DFT results

## non-crystalline SiO₂ with 4.1 surface OH groups per square nanometer, reaction O-H* + AlMe3 → O-AlMe2* + CH4 (AlMe3 = trimethylaluminium) at a full inhibitor layer of (dimethylamino)trimethylsilane (bound by SiMe3(NMe2) + H* → SiC3H9* + C2H7N; 2.8 per nm²), 1.45 nm² cell, gas at 10 Pa
transition-state theory on r2SCAN+rVV10 results
remark: not checked against measurements; one patch of a glass that a learned potential made; the slab has a lower form; with estimated vibrations
log10 of the net rate per site in s⁻¹, ignoring competing reactions (150 °C): -8.8
log10 of the net rate per site in s⁻¹, ignoring competing reactions (250 °C): -7.8
log10 of the net rate per site in s⁻¹, ignoring competing reactions (350 °C): -7.1